Computed values

(100)-oriented Mo1 P2 surface [Cmc21, No. 36], slab: large | r2SCAN | meta-GGA (r2SCAN) adsorption energy for *H -0.27 eV | meta-GGA (r2SCAN) adsorption energy for *S -0.66 eV | E_ads(H) − E_ads(S) (r2SCAN) 0.39 eV